Calculations on the a-HfSiO4/Zn3Sn interface with r2SCAN (remark: a learned potential made the glass) yield a metal work function after separation from the dielectric of 4.22 eV and a work of separation with slabs frozen at the interface geometry of 0.310 J/m^2. Experiment gives C (P63/mmc) a band gap of 0.0 eV (graphite, 0 K). Calculations on graphite (C) (P63/mmc, #194) with r2SCAN+rVV10 yield a calculated energy band gap of 0.00 eV. With r2SCAN+rVV10 with HSE06 band edges, we obtain for a hexagonal ZnO (10-10)/orthorhombic Na2PtO2 (011) junction a band offset VBM(film) − VBM(substrate) of -0.882 eV and a band offset CBM(film) − CBM(substrate) of -1.55 eV. With r2SCAN+rVV10 with HSE06 band edges, we obtain for an orthorhombic LaOS (201)/cubic SrS (100) junction a band offset VBM(film) − VBM(substrate) of 0.846 eV and a band offset CBM(film) − CBM(substrate) of -0.0566 eV. With r2SCAN+rVV10 with HSE06 band edges, we obtain for PtSeS on Mo0.5W0.5S2 a band offset CBM(top layer) − CBM(bottom layer) of -0.589 eV. Calculations on Fm-3m Co2MnSi(111) on Fd-3m C(111) with r2SCAN+rVV10 yield a shortest interatomic distance across the interface of 1.86 Å. Calculations on fcc Pd (100) deposited on hexagonal InN (10-10), lattice match 3 with r2SCAN+rVV10 (remark: this method failed a lab check: work of separation) yield an interfacial work of separation of 2.54 J/m^2. With r2SCAN+rVV10, we obtain for tetragonal Hf5Te4 (110) deposited on tetragonal ZrSiSe (001) an interfacial work of separation of 0.897 J/m^2, a shortest interatomic distance across the interface of 2.74 Å and a contact potential of -1.42 eV.